First-principles data

When CaTl2Sn (space group P4/mmm) is calculated with r2SCAN, the width of the hyperbolic range of photon energy is 0.00 eV, the chroma C* is 1, the lightness L* is 91, the redness a* is 0.00, the yellowness b* is 1 and the least plasma energy over polarisations is 7.11 eV.
When the Zr-Ga compound Zr5Ga3 (space group P6_3/mcm) is calculated with r2SCAN, the width of the hyperbolic range of photon energy is 0.00 eV, the chroma C* is 13, the lightness L* is 80, the redness a* is -3, the yellowness b* is 12 and the least plasma energy over polarisations is 1.90 eV.
When the bismuth tin telluride BiSn2Te2 (space group R-3m) is calculated with r2SCAN, the width of the hyperbolic range of photon energy is 0.00 eV, the chroma C* is 2, the lightness L* is 90, the redness a* is 1, the yellowness b* is -2 and the least plasma energy over polarisations is 6.38 eV.
When the sodium rhenium phosphide Na2ReP2 (space group Ibam) is calculated with r2SCAN+rVV10, the width of the hyperbolic range of photon energy is 0.36 eV, the chroma C* is 17, the lightness L* is 54, the redness a* is 10, the yellowness b* is -14 and the least plasma energy over polarisations is 1.32 eV.
We ran r2SCAN on the Ca-Mg-Zn compound CaMgZn4 (space group F-43m) and found that its width of the hyperbolic range of photon energy is 0.00 eV, its chroma C* is 6, its lightness L* is 89, its redness a* is -3, its yellowness b* is -5 and its least plasma energy over polarisations is 6.23 eV.
When the Ba-Hg compound BaHg2 (space group Imma) is calculated with r2SCAN+rVV10, the width of the hyperbolic range of photon energy is 0.00 eV, the chroma C* is 8, the lightness L* is 79, the redness a* is 0.00, the yellowness b* is 8 and the least plasma energy over polarisations is 3.07 eV.
We ran r2SCAN on the thorium phosphide Th7P8 (space group Fm-3m) and found that its width of the hyperbolic range of photon energy is 0.00 eV, its chroma C* is 1, its lightness L* is 61, its redness a* is -1, its yellowness b* is -1 and its least plasma energy over polarisations is 3.63 eV.
We ran r2SCAN on the scandium aluminum silicide ScAlSi (space group Cmcm) and found that its width of the hyperbolic range of photon energy is 0.00 eV, its chroma C* is 4, its lightness L* is 79, its redness a* is -1, its yellowness b* is 3 and its least plasma energy over polarisations is 3.18 eV.